Task: estimate the vdW-DF2 result for an Al-on-Cd substitution (next to 1 Se and 3 Te) in CdHgSeTe (P2) (1 of 6 replaced).
Answer: computed energy gap between occupied and unoccupied states 0.000 eV